Simulation summary

BLYP predicts that Co₄NbTa [R3̄m, rhombohedral] (ferromagnetically ordered) has a net moment of 0.0 μB per atom.
Measurements on Co (Fm-3m) find a saturation moment per atom of 1.7 μB (close-packed cubic). LDA predicts that fcc Co has a net moment of 1.6 μB per atom.
PBE gives Al₃CNi₉ [P4/mmm, tetragonal] a net moment of 0.0 μB per atom.
PBE predicts that Hf₄MnZr₃ [Pmm2, orthorhombic] has a net moment of 0.4 μB per atom.
PBEsol predicts that HfVO4 [Cmmm] (at 2 GPa) has a net moment of 0.2 μB per atom.
PBE predicts that Fe₆GaSn [P6̄m2, hexagonal] (at a pressure of 5 GPa) has a net moment of 1.6 μB per atom.
PBEsol predicts that NbO₄V [Cmmm, orthorhombic] has a net moment of 0.3 μB per atom.
Experimentally, unstrained Fe (Im-3m) has a saturation moment per atom of 2.219 μB (0 K). WC gives bcc Fe [Im-3m] (+1.5% biaxial strain in the (111) plane) a net moment of 2.1 μB per atom.